DFT results

| Crystal | Space group | Functional | Result |
|---|---|---|---|
| CrNbO4 | C2/m | r2SCAN+U | mean atoms-in-molecules (AIM) charge on Cr 1.92 e; mean atoms-in-molecules (AIM) charge on Nb 2.84 e; mean atoms-in-molecules (AIM) charge on O -1.19 e |
| Ag₃AuTe₂ | Ibam | r2SCAN+rVV10 | EFG V_zz (Te) 26.1 ×10²¹ V/m²; Te quadrupolar asymmetry parameter η_Q 0.98 |